Simulation summary

* cubic lithium chromate (Fd-3m), ion: H, by: interstitial, directions: 1: a search for hops corrected in HSE06 (with a learned potential, which alone relaxed some or all structures) HSE06-calculated migration energy Em of H_i along the easiest route 0.14 eV